According to ωB97X-D3(BJ), the product complex of the gas-phase protolysis RhCp(CO)2 + PH3 → Rh(PH2)(CO)2 + CpH (total electron spin 0) has a scissile Rh–C bond distance of 2.14 Å, a Mayer bond index of the Rh-C bond that the reaction cleaves of 2.21, a scissile H–P bond distance of 2.70 Å, a Mayer bond index of the H-P bond that the reaction cleaves of 0.00, a distance between the Rh and P atoms that become bonded in the reaction of 2.42 Å and a Rh-P Mayer bond order (bond formed by the reaction) of 0.84.
According to r2SCAN+rVV10//rev-vdW-DF2, SiH3SiH2 adsorbed on Ru/Si-terminated CsCl-type RuSi(110) precovered with 6.2 CO per nm² (simulation cell of 0.97 nm² in the surface plane) (remark: the same calculation in rev-vdW-DF2 missed its lab check on clean surfaces) has a ΔE_form (ref. SiH₄(g) and H₂(g)) of -1.33 eV.
At the PBEsol on HSE06 geometries level, S on O's site next to S on O's site in wurtzite ZnO [P63mc] (charge +1, spin 1/2, about Cs symmetry, nucleus: O with 4 Zn at 1.94 to 1.98 Å, 3.33 Å from the atom with the most spin, mean of 2 alike) (remark: this charge is never the stable one) shows a ¹⁷O isotropic hyperfine coupling constant of -0.90 MHz, an anisotropic ¹⁷O hyperfine coupling constant b (A∥ = a + 2b) of -1.89 MHz, a ¹⁷O quadrupole coupling constant of -0.83 MHz and an integrated spin magnetization in the atom's Voronoi volume of 0.011 electrons.
According to r2SCAN on r2SCAN+rVV10 geometries, a surface Hf atom (bonded to 6 O, and to Cl of the adsorbate; 1.3 Å below the adsorbate-free surface's top heavy atom; one of 4 alike) beside reacted GeCl4 (split into Cl3Ge (on Hf and O) and Cl (on Hf)) on clean m-HfO₂(-111) (areal coverage of 0.76 per square nanometer) (remark: other products may be lower) has a net Bader charge of the hafnium atom in the ground state of 2.62 e, a net Bader charge of the core-ionized hafnium atom, core-hole charge included of 2.74 e and a peak-to-peak variation of the initial-state hafnium 4f7/2 shift among like atoms of 0.44 eV.